Simulation summary

When Sb2STeSe (space group P2/m) is calculated with DFT-LDA (remark: doubtful: it includes the strain energy of another functional's geometry), the energy of mixing from Sb2STe2 and Sb2SSe2 in the R-3m structure is 2.276 meV/atom.